Simulation summary

| Crystal | Case | Method | Remark | out-of-plane IR intensity per cell [km/mol] |
|---|---|---|---|---|
| amorphous SiO2 surface with 4.1 OH groups per nm² | band of the antisymmetric C-H stretch of CH3 bonded to N (mixed with the symmetric C-H stretch of CH3 bonded to C; antisymmetric C-H stretch of CH2 bonded to C and N; the lower in wavenumber of 2 such; one mode per cell) at the reacting site after the step (O)2Hf(NEtMe)2* + H2O → (O)2Hf(NEtMe)(OH)* + HNEtMe (earlier: Hf(NEtMe)4 binds at O-H and loses NEtMe as HNEtMe, then the grafted group loses NEtMe as HNEtMe to another O-H), cell area 1.5 nm² | rev-vdW-DF2 | not checked against measurements; one small patch, and a learned potential made the glass; the product may have lower forms | 8.0 |
| AlN(10-10), with one OH on each top Al and one H on each top N | band of the symmetric C-H stretch of CH3 bonded to N (5 modes per cell) at the reacting site after the step O-H* + Hf(NMe2)4 → O-Hf(NMe2)3* + HNMe2, 0.9 nm² cell | rev-vdW-DF2 | not checked against measurements; the product may have lower forms | 73 |